Calculated properties

Crystal & Symmetry & Theory & DOS at the Fermi level (SOC included) [per eV per atom] \\
\hline
Hf-In-Sn compound Hf6InSn & No. 123 & DFT (r2SCAN) & 0.73 \\